Formula  System  Method  Remark  Tensile surface stress along the 5.09 Å in-plane lattice vector (compression negative) [N/m]  Surface stress f_⊥ (perpendicular to the 5.09 Å cell edge, positive for tension) [N/m]  Surface shear stress magnitude along the 5.09 Å cell vector [N/m]
unsupported 8-cation-layer HfO₂ (011) slab cleaved from the monoclinic P21/c phase  each face losing 1 O per 37 Å² and gaining 2 F for every O lost  r2SCAN+rVV10  not checked against measurements  -1.58  2.10  0.04